First-principles data

NiAs-type IrSb was studied in r2SCAN, where its rigidity modulus equals 67 GPa and its Young's modulus equals 178 GPa.

cerium uranium oxide (Ce₂UO₅) (space group R3̄m) was studied in r²SCAN+U, where its mass density equals 8.25 g/cc and its E_compound − E_competing phases equals 20 meV/atom.